RbCOF3 in P21/c, No. 14, element: C, hole: whole by r2SCAN, with a whole hole -> first inflection point of the C K-edge with a full core hole 294.2 eV, position of the first C K-edge XANES peak (full core hole) 294.6 eV, X-ray absorption cross section at the first maximum of the carbon K edge in the full-core-hole approximation 24.306 Mb, position of the most intense feature in the carbon K-edge spectrum calculated with a full 1s hole 294.6 eV
C2F6 in C2/m, No. 12, element: C, hole: whole by r2SCAN, with a whole hole -> first inflection point of the C K-edge with a full core hole 294.1 eV, position of the first C K-edge XANES peak (full core hole) 294.5 eV, X-ray absorption cross section at the first maximum of the carbon K edge in the full-core-hole approximation 20.818 Mb, position of the most intense feature in the carbon K-edge spectrum calculated with a full 1s hole 294.5 eV